Calculated properties

Q: What does r²SCAN give for P-for-Ni substitution at the Si-terminated NiSi₂(111) ∥ Ti-terminated TiN(111) CSL interface (most compressed Ni site substituted (one solute per 0.88 nm²), 7:12 commensurate cells, misorientation 10.9°, TiN strains -2.8% and -2.8%) (remark: not checked against measurements; an idealized interface, with no sites tried inside the TiN)?
A: The segregation energy from substitutional solution in the NiSi₂ bulk (negative when the solute is bound) is -0.57 eV.

Task: estimate the r²SCAN result for NiSi₂ (fluorite, C1), Σ11 (113)[11̄0] symmetric tilt GB, Mo on Ni site (solute coverage of one atom per 0.72 nm²) (remark: not checked against measurements).
Answer: lowest segregation energy, referenced to a substitutional site in bulk NiSi₂ (negative values favour segregation) -0.71 eV